DFT results

[r2SCAN+rVV10] pristine (10-10) facet of hexagonal wurtzite ZnO, etch step Cl2(g) → Cl (on 1 O and 1 Zn) + Cl (on 2 Zn), with the surface's Zn-O formed, and Zn-O parted (Cl2 breaking its Cl-Cl bond), 1.34 nm² supercell: Cl-Cl distance at the transition state (a bond that the reaction breaks) = 2.91 Å